Simulation summary

When tetragonal BaRhGa [P4/nmm, no. 129] is calculated with r2SCAN+rVV10, the shear modulus is 18.8 GPa, the Young's modulus is 47.0 GPa, the Poisson ratio is 0.25, the density is 6.52 g/cm³, the hydrostatic bulk modulus is 22.3 GPa and the universal anisotropy index is 3.4. When cubic Fr₂NpCl₆ [Fm3̄m, no. 225] is calculated with r2SCAN+rVV10, the volume is 33.2 Å³/atom. We ran r2SCAN+rVV10 on tetragonal Tl₂MnSnTe₄ [I4̄2m, no. 121] and found that its electron effective mass is 0.30 m_e. We ran r2SCAN on VMo5B4 [P4/m] and found that its shear modulus is 198 GPa, its Young's modulus is 491 GPa, its Poisson ratio is 0.24, its density is 8.61 g/cm³, its hydrostatic bulk modulus is 311 GPa and its universal anisotropy index is 0.04. We ran r2SCAN on ScPd4Sn [C2/m] and found that its mean Bader charge (Sc) is 1.64 e, its mean Bader charge (Pd) is -0.53 e and its mean Bader charge (Sn) is 0.49 e. We ran r2SCAN on TaNb12Pd3 [Pmmm] and found that its field gradient Vzz (Ta) is -2.97 ×10²¹ V/m², its field gradient's asymmetry (Ta) is 0.94, its quadrupole coupling size (Ta) is 228 MHz and its highest NQR line (Ta) is 44.2 MHz. When Li2MgHfSe4 [P2/m] is calculated with r2SCAN, the mean Bader basin volume (Li) is 3.9 Å³, the mean Bader basin volume (Mg) is 6.0 Å³, the mean Bader basin volume (Hf) is 13.2 Å³ and the mean Bader basin volume (Se) is 34.3 Å³. When pyrochlore neodymium zirconate is calculated with r2SCAN, the distance to the next valence band is 0.00 eV. When orthorhombic Cs₂AgGeCl₅ [Cmc2₁, no. 36] is calculated with r2SCAN+rVV10, the volume is 30.8 Å³/atom. When monoclinic Na₂AsS₂ [C2/m, no. 12] is calculated with r2SCAN, the interband ε2 (3 eV) is 1.0 and the interband ε2 (5 eV) is 4.1. We ran r2SCAN on PrCrGe3 [P63/mmc] and found that its mean interband ε2 from 800 to 2500 nm is 26. We ran r2SCAN+rVV10 on La4GeSbS2 [P2/m] and found that its resistivity times mean free path along worst axis is 32.2 ×10⁻¹⁶ Ω m².